Computed values

Formula, Symmetry, Theory, Lowest optical phonon at the zone centre (negative if imaginary) [cm⁻¹]
SnV4Te8, "F-43m, no. 216", GGA-PBEsol, 56.88
ZnNaCl3, "Cmc2_1, no. 36", PET-MAD-S 1.6+D3(BJ) (machine-learned potential), 28.33